Simulation summary

Calculations on Sn2In2BaLi2 [#166] with r2SCAN yield an interband contribution to ε2 at 0.5 eV of 6.9, an interband contribution to ε2 at 0.75 eV of 13, an interband contribution to ε2 at 1 eV of 17, an interband contribution to ε2 at 1.25 eV of 21, an interband contribution to ε2 at 1.5 eV of 24 and an interband contribution to ε2 at 2 eV of 26.